Calculated properties

We ran HSE on A15 V3Pd (space group Pm-3n) and found that its electronic density of states near the Fermi level (within about 0.4 eV) is 0.890 states/eV per atom.

When a Bi-for-Se substitution (Bi_Se) (site 3 of 4) in trigonal NbSn4S6Se4 (space group #156) (substitution level 1/12) is calculated with r²SCAN (remark: doubtful: the cells may differ in a second way, such as a distortion that only some of them made, so their differences needn't come from the stated change), the electronic density of states near the Fermi level (within about 0.4 eV) is 0.174 states/eV per atom.

When a Zn-for-Ge substitution (Zn_Ge) (site 1 of 3) in tetragonal La2Cu4Ge3As (space group #99) (substitution level 1/9) is calculated with r²SCAN+SOC, the electronic density of states near the Fermi level (within about 0.4 eV) is 0.279 states/eV per atom.

When a Zn-for-Al substitution (Zn_Al) in tetragonal Ba3AlO5 (space group #140) (substitution level 1/8) is calculated with vdW-DF2, the electronic density of states near the Fermi level (within about 0.4 eV) is 0.984 states/eV per atom.

When a Na-for-Nb substitution (Na_Nb) (12-fold site) in tetragonal Nb5Te4 (space group #87) (substitution level 1/15) is calculated with optB88-vdW, the electronic density of states near the Fermi level (within about 0.4 eV) is 0.666 states/eV per atom.

When a Mg-for-Co substitution (Mg_Co) in tetragonal Ba2CoZnN (space group #123) (substitution level 1/6) is calculated with optB88-vdW, the electronic density of states near the Fermi level (within about 0.4 eV) is 0.669 states/eV per atom.

We ran r²SCAN on a Pb-for-Ge substitution (Pb_Ge) in hexagonal Co5Ge3 (space group #193) (substitution level 1/12) and found that its electronic density of states near the Fermi level (within about 0.4 eV) is 0.524 states/eV per atom, its electron spin polarization in an energy window around EF is -38.89 %, its total magnetic moment per cell is 23.84 μ_B and its largest local spin magnetic moment μ_spin is 1.579 μ_B.

When Ta3AlC2 (space group P63/mmc) is calculated with SOGGA11, the electronic density of states near the Fermi level (within about 0.4 eV) is 0.191 states/eV per atom.

When a neutral O-site vacancy (V_O) (site 2 of 3) in tetragonal Ba3Rh2O7 (space group #139) (24-atom host supercell) is calculated with r²SCAN, the electronic density of states near the Fermi level (within about 0.4 eV) is 0.468 states/eV per atom, the electron spin polarization in an energy window around EF is -59.26 %, the total magnetic moment per cell is 4.718 μ_B and the largest local spin magnetic moment μ_spin is 0.971 μ_B.

When Sn substituting for Al (site 1 of 5) in InAl5P4Sb2 (space group P3m1) (1 in 15) is calculated with AM05, the electronic density of states near the Fermi level (within about 0.4 eV) is 0.132 states/eV per atom.

We ran r²SCAN+SOC on a neutral Al antisite on the Zr site (Al_Zr) (next to 8 In and 4 Zr) in tetragonal Zr3In2Al (space group #123) (24-atom host supercell) and found that its electronic density of states near the Fermi level (within about 0.4 eV) is 0.555 states/eV per atom.

We ran GGA-PBEsol on a Pt-for-Ru substitution (Pt_Ru) in orthorhombic RuB2 (substitution level 1/8) and found that its electronic density of states near the Fermi level (within about 0.4 eV) is 0.334 states/eV per atom.

When tetragonal TiRh5Zn2 (space group #139) is calculated with r²SCAN, the electronic density of states near the Fermi level (within about 0.4 eV) is 0.592 states/eV per atom.

When a Sb-for-Cr substitution (Sb_Cr) in AlB2-type CrB2 (space group #191) (substitution level 1/8) is calculated with HSE, the electronic density of states near the Fermi level (within about 0.4 eV) is 0.202 states/eV per atom, the electron spin polarization in an energy window around EF is 27.70 %, the total magnetic moment per cell is 17.59 μ_B and the largest local spin magnetic moment μ_spin is 2.796 μ_B.

When Cd substituting for In in La4RhIn (space group C2/c) (1 in 4) is calculated with mBEEF, the electronic density of states near the Fermi level (within about 0.4 eV) is 0.986 states/eV per atom.

We ran HISS on Al substituting for Pb in La3PbC (space group R-3m) (1 in 7) and found that its electronic density of states near the Fermi level (within about 0.4 eV) is 0.381 states/eV per atom.